Calculated properties

DFT-PBEsol run on Ru2FePb in Fm-3m finished: largest local magnetic moment (spin contribution) = 3.139 Bohr magnetons, ν (Hill average) = 0.339, polycrystalline P-wave velocity = 4.930 km/s, speed of sound (shear waves, polycrystal) = 2.433 km/s, Debye characteristic temperature from elastic data = 328.3 K
DFT-PBE run on Fe₂Co₄ZnSi in R3̄m finished: largest local magnetic moment (spin contribution) = 2.865 Bohr magnetons
DFT (r2SCAN) run on K3FeNi2F9 in P63/mmc finished: largest local magnetic moment (spin contribution) = 3.650 Bohr magnetons
WC run on spinel zinc thiochromite, uniaxial strain ∥ [001]: -1.5% finished: largest local magnetic moment (spin contribution) = 3.042 Bohr magnetons
PBE+D3(BJ)+U run on LaCeBr₆ in P6̄ finished: largest local magnetic moment (spin contribution) = 0.991 Bohr magnetons
PBE+U run on BaCa₂Mn₂O₇ in Cmcm finished: largest local magnetic moment (spin contribution) = 3.020 Bohr magnetons
DFT (r2SCAN) run on FeHg₃OF₆ in P6₃mc finished: largest local magnetic moment (spin contribution) = 4.070 Bohr magnetons
WC+SOC run on YCoS₃ in Pm3̄m (remark: doubtful) finished: largest local magnetic moment (spin contribution) = 0.223 Bohr magnetons